Simulation summary

hydroxylated α-cristobalite SiO2(101) (single silanols, 4.9 OH/nm²), band of the C-H stretch of CH3 bonded to N (the higher in wavenumber of 2 such; 4 modes per cell) at the reacting site after the step O-SiMe3* + Sn(NMe2)4 → O-Sn(NMe2)3* + SiMe3(NMe2) (earlier: SiMe3(NMe2) binds at O-H and loses NMe2 as HNMe2), slab model with a cell area of 1.6 nm² by rev-vdW-DF2 (remark: such values missed their lab check in r2SCAN+rVV10; the product may have lower forms) => intensity-weighted ⟨ν̃_harm⟩ 2920 1/cm